DFT results

monoclinic GaAlP2 [C2], Mg atom occupying an Al lattice site (site 2 of 4), site fraction 1/8 by r2SCAN+rVV10 (remark: doubtful) → net spin magnetization integrated over the cell 0.128 μB, maximum site-projected spin moment 0.032 μB
Rb2CrF5 [P4/mmm], neutral Cr vacancy, 32-atom cell by r2SCAN (remark: doubtful: the moment doesn't fit the electron count, so bands are partly filled on this k-mesh) → net spin magnetization integrated over the cell 1.591 μB, maximum site-projected spin moment 1.893 μB
Mg2MnCl6, neutral Mn antisite on the Mg site in a sheet, periodic cell with 27 atoms by vdW-DF → net spin magnetization integrated over the cell 20 μB, maximum site-projected spin moment 4.621 μB
cubic cadmium hexafluorozirconate [Fm-3m], neutral F interstitial, periodic cell with 32 atoms by vdW-DF → net spin magnetization integrated over the cell 1 μB, maximum site-projected spin moment 0.828 μB
monoclinic ScAl2N3 [Cm], neutral interstitial F atom, periodic cell with 36 atoms by r2SCAN → net spin magnetization integrated over the cell 1 μB, maximum site-projected spin moment 0.446 μB
Na2CdSiSe4 [I-4], Bi substituting for Si, 1 in 4 by TASK → net spin magnetization integrated over the cell 0.994 μB, maximum site-projected spin moment 0.149 μB
monoclinic MgZn2S2Se [Cm], neutral Mg-site vacancy, periodic cell with 36 atoms by PBEsol (remark: doubtful: the moment doesn't fit the electron count, so bands are partly filled on this k-mesh) → net spin magnetization integrated over the cell 1.298 μB, maximum site-projected spin moment 0.204 μB
Ba3InS4Cl [I4/mcm], neutral In vacancy, 36-atom cell by EV93 → net spin magnetization integrated over the cell 1.036 μB, maximum site-projected spin moment 0.278 μB